Calculated properties

r2SCAN+rVV10 run on Cl/Ge(001)-(2×1), neutral Si atom on Ge's site, 1.28 nm² supercell finished: mean length of the Si atom's bonds to the host (in the top atomic layer) = 2.42 Å, mean length of the Si atom's bonds to the host (in the second atomic layer) = 2.41 Å, mean length of the Si atom's bonds to the host (in the third atomic layer (between the dimer rows)) = 2.42 Å, mean length of the Si atom's bonds to the host (in the third atomic layer (under a dimer row)) = 2.40 Å, mean length of the Si atom's bonds to the host (in the fourth atomic layer (between the dimer rows)) = 2.43 Å, mean length of the Si atom's bonds to the host (in the fourth atomic layer (under a dimer row)) = 2.39 Å
r2SCAN+rVV10 run on clean GaN(10-10), reaction Si (adatom) + Ga (top layer) → Si (top layer) + Ga (adatom) (incorporation of an adatom), 1.32 nm² cell finished: mean length of the Si atom's bonds to the host (as an adatom) = 2.07 Å, mean length of the Si atom's bonds to the host (in the top layer) = 2.06 Å
r2SCAN+rVV10 run on clean GaAs(001)-β2(2×4), neutral Si atom on Ga's site, 2.55 nm² supercell (remark: the reference has a trapped carrier, so it depends on that one's depth) finished: mean length of the Si atom's bonds to the host (in the second atomic layer (a fourfold site)) = 2.41 Å, mean length of the Si atom's bonds to the host (in the second atomic layer (a threefold site)) = 2.37 Å, mean length of the Si atom's bonds to the host (in the sixth atomic layer) = 2.38 Å
r2SCAN+rVV10 run on H-covered 2×2 InP(001) surface, neutral Si atom on P's site, dimers with one H each, 1.39 nm² simulation cell finished: mean length of the Si atom's bonds to the host (in the top atomic layer (a covered site)) = 2.53 Å, mean length of the Si atom's bonds to the host (in the top atomic layer (a threefold site next to one anion)) = 2.49 Å, mean length of the Si atom's bonds to the host (in the third atomic layer) = 2.59 Å, mean length of the Si atom's bonds to the host (in the fifth atomic layer) = 2.54 Å, mean length of the Si atom's bonds to the host (in the seventh atomic layer) = 2.55 Å, mean length of the Si atom's bonds to the host (in the ninth atomic layer) = 2.54 Å
r2SCAN+rVV10 run on InN(101̄0) clean surface, neutral Si atom on In's site, 1.61 nm² supercell finished: mean length of the Si atom's bonds to the host (in the top atomic layer) = 1.70 Å, mean length of the Si atom's bonds to the host (in the second atomic layer) = 1.78 Å, mean length of the Si atom's bonds to the host (in the third atomic layer) = 1.80 Å, mean length of the Si atom's bonds to the host (in the fourth atomic layer) = 1.80 Å, mean length of the Si atom's bonds to the host (in the sixth atomic layer) = 1.80 Å